Calculated properties

SiH3SiHSiH3 adsorbed on Si-terminated TaSi2(10-12) precovered with 3.9 N(CH3)2 per nm², 1.53 nm² cell by rev-vdW-DF2 (remark: this method missed its lab check on clean surfaces; the layer rearranges into a higher form than its reference, and a lower one may exist; an adsorbed state may be short-lived; an adsorbate has partly split) => ΔΔE_ads vs. clean surface (positive = weaker binding) 0.91 eV
monoclinic hafnium dioxide, (F_{i} + Ca_{Hf}) complex, net spin 0 μB at charge -1 and 1 μB at charge -2 by HSE06 hybrid DFT (remark: the same atoms are lower as another defect; a lower electronic state was found; it has rearranged away from the named sites; one charge is never the lowest (negative U); the host also self-traps holes; from an extrapolated curve; such barriers missed their lab check, and real ones can be far lower) => Marcus hole-capture barrier, q = -2 0.05 eV
wurtzite GaN (space group P63mc), Mn on Ga's site next to S on N's site, charge +1, spin 2, about Cs symmetry, nucleus: Ga with 4 N at 1.92 to 1.97 Å, 2.87 Å from the atom with the most spin, mean of 2 alike by HSE06 hybrid DFT (remark: the isotropic part lacks core polarization) => ⁶⁹Ga principal hyperfine coupling constant (smallest in magnitude) 10.7 MHz, gallium-69 hyperfine parameter along the principal axis of second-strongest coupling 11.5 MHz, ⁶⁹Ga principal hyperfine coupling constant (largest in magnitude) 14.2 MHz
TiSi (space group Pnma), Hf on Si's site by RPBE on r2SCAN geometries (remark: not checked against measurements) => Hf impurity formation energy, referenced to bulk Hf and bulk Si 3.65 eV
amorphous Ga-Zn-O with Ga:Zn = 1:1, Ga atom (with a share of the trapped electrons; neighbours O at 1.92, 1.92 and 2.07 Å; nearest metal Zn at 2.36 Å; 3.43 Å from the defect) at interstitial H (charge -1; as a hydroxyl; nearest metals Ga at 2.4 Å, Zn at 2.5 Å, Zn at 2.5 Å, Ga at 2.8 Å and Ga at 3.0 Å) by r2SCAN meta-GGA (remark: not checked against measurements; a learned potential made the glass; metals trap two of the electrons; without the cell's charged background, about 0.2 eV higher per unit of positive charge; with the core hole its sign may differ) => Ga 1s XPS binding energy shift (initial-state approximation) referenced to the mean of all Ga sites in the defect-free film -0.12 eV, initial-state Ga 1s core-level binding energy shift relative to the same atom in the defect-free structure -0.55 eV
Al(CH3)2Cl* + Ti(CH3)Cl3* → Al(CH3)2Cl2* + Ti(CH3)Cl2* on Al3Ti(110) (Al termination) by r2SCAN+rVV10//rev-vdW-DF2 (remark: this method puts whole depositions too far uphill; an adsorbate has partly split; may include the slab's own magnetism) => energy change of the surface reaction, each species adsorbed on its own 0.17 eV
C (space group Fd-3m), Au on C's site, charge +1, spin 1, about C3v symmetry by HSE06 hybrid DFT => integrated spin density summed over all Au sites 0.37 electrons, integrated spin density summed over all C sites 1.63 electrons
amorphous In-Zn oxide (In:Zn = 1:1), O atom (bonded to 1 In and 3 Zn; 3.04 Å from the defect) at interstitial H (charge -1; as a hydroxyl; nearest metals In at 2.2 Å, Zn at 2.3 Å, Zn at 2.3 Å, Zn at 2.5 Å and Zn at 2.8 Å) by HSE06 on r2SCAN geometries (remark: such values missed their lab check; a learned potential made the glass; it may ionize in a larger cell; metals trap two of the electrons, and in HSE06 such forms are almost never as stable as charge +1) => nuclear quadrupole coupling constant C_Q of ¹⁷O 2.02 MHz
zinc-blende Si0.5Ge0.5, (V_{Ge} + P_{Si}) complex, an ordered alloy, net spin 1 μB at charge 0 and 0 μB at charge -1 by HISS (remark: the same atoms are lower as another defect; other motions may carry the capture; the carrier moves to other atoms on the way, and a lower barrier may exist; such barriers missed their lab check, and real ones can be far lower) => Marcus hole-capture barrier, q = -1 0.08 eV
a free-standing (100) film of 6 cation layers cut from antipolar orthorhombic (Pbca) Hf0.5Zr0.5O2, indexed on a 10.0 × 5.2 × 5.1 Å cell, Hf and Zr in alternate planes, with 2 HF taken up on each face per 27 Å² cell by r2SCAN+rVV10 (remark: not checked against measurements; sensitive to the arrangement of H; the k-mesh can miss a band edge) => bulk-referenced electron affinity (average of the two surfaces) 3.57 eV
indium(III) phosphide (space group F-43m), F_i at the 90° In-core Shockley partial, Burgers vector 1/6⟨112⟩, line along ⟨110⟩, glide plane (111), core structure: glide set, with the double-period reconstruction, one defect per 16.7 Å of line by r2SCAN meta-GGA (remark: this method missed its lab check in Si; includes the potential of a charged line, which depends on the cell) => binding energy to the dislocation, positive if they attract, Fermi level 64% of the way up the gap, charge +1 at the core and -1 in the bulk 1.25 eV, segregation energy to the dislocation for charge state +1, sign chosen so that positive means attraction 2.58 eV
N interstitial at the Σ5 (210)[001] symmetric tilt GB in fcc Cu, one N atom per 0.14 nm² of boundary, pulled along its normal at 0 K with the lateral lattice held, 30-site bicrystal 3.6 Å across at its narrowest with boundaries 12 Å apart, strain counted from the clean bicrystal's length by r2SCAN meta-GGA => distance between the Cu-N neighbours that the load stretches most (at 0% strain) 2.06 Å, largest void radius at 0% strain (measured to the nearest nucleus) 2.1 Å
Ta4N5 (space group I4/m), Pt on Ta's site by RPBE on r2SCAN geometries (remark: not checked against measurements) => Pt impurity formation energy, referenced to bulk Pt and bulk Ta 4.98 eV
a shorted capacitor of tetragonal (P42/nmc) ZrO2 (100) between RuAl(110) electrodes, 8 cation planes thick, clamped to the polar phase's lattice, pseudocubic indices, fourfold axis in the plane along the polar phase's long axis, CsCl-type RuAl strained to fit the film, abrupt single-domain model by RPBE on r2SCAN+rVV10 geometries (remark: not checked against measurements) => magnitude of the film's internal electric field along the surface normal 0.0 MV/cm
diamond cubic Si (space group Fd-3m), As on Si's site next to Pt on Si's site, in its lowest form at each charge by r2SCAN meta-GGA => P_min (q = 0), lowest principal value of the elastic dipole tensor P_ij (P > 0 for expansion) -7.8 eV, middle principal value of the elastic dipole tensor P_ij at q = 0 (positive = expands the crystal) -0.4 eV, P_1 in the 0 charge state (elastic dipole principal values ordered P_1 ≥ P_2 ≥ P_3, positive for dilatation of the crystal) 9.3 eV
amorphous mixed oxide of indium, gallium and zinc in the atomic proportions 1:1:2, Zn atom (bonded to 5 O at 1.97 to 2.45 Å), defect-free, quenched sample 7 by r2SCAN meta-GGA (remark: such values missed their lab check; a learned potential made the glass) => ⁶⁷Zn C_Q 17.0 MHz, quadrupolar asymmetry 0.80